Calculated properties

bixbyite In2O3 in Ia-3, Ga on In's site next to Mo on In's site, in its lowest form at each charge
functional: HSE06 hybrid DFT
remark: the supercell may bias an open shell's anisotropy; a charge isn't stable at this strain; not checked against measurements
ΔE$_f$ at +2% biaxial strain in the (001) plane, lowest-energy defect orientation, q = +1, E$_F$ = E$_{VBM}$: 259 meV